Simulation summary

When the gas-phase reaction SeH(OH) → Se + H2O is calculated with transition-state theory on CCSD(T)//PBE0-D3(BJ) (remark: not checked against measurements; the products need a change of spin), the log10 of the high-pressure rate constant in s⁻¹ (200 °C) is -6.2, the log10 of the high-pressure rate constant in s⁻¹ (300 °C) is -2.8 and the log10 of the high-pressure rate constant in s⁻¹ (400 °C) is -0.4.
When the gas-phase reaction GeCl3(NHiPr) → GeHCl3 + HN=CMe2 is calculated with transition-state theory on PBE0-D3(BJ) (remark: not checked against measurements), the log10 of the high-pressure rate constant in s⁻¹ (200 °C) is -15.4, the log10 of the high-pressure rate constant in s⁻¹ (300 °C) is -10.4 and the log10 of the high-pressure rate constant in s⁻¹ (400 °C) is -6.9.
We ran transition-state theory on ωB97M(2)//PBE0-D3(BJ) on the gas-phase reaction ZnH(NEtMe) → Zn + HNEtMe (remark: not checked against measurements) and found that its log10 of the high-pressure rate constant in s⁻¹ (200 °C) is -15.4, its log10 of the high-pressure rate constant in s⁻¹ (300 °C) is -10.4 and its log10 of the high-pressure rate constant in s⁻¹ (400 °C) is -6.8.
We ran transition-state theory on ωB97M(2)//PBE0-D3(BJ) on the gas-phase reaction Ta(NtBu)(NMe2)3 → Ta(NtBu)H(NMe2)2 + MeN=CH2 (remark: not checked against measurements; the saddle lies below the separated products) and found that its log10 of the high-pressure rate constant in s⁻¹ (200 °C) is -7.5, its log10 of the high-pressure rate constant in s⁻¹ (300 °C) is -3.9 and its log10 of the high-pressure rate constant in s⁻¹ (400 °C) is -1.3.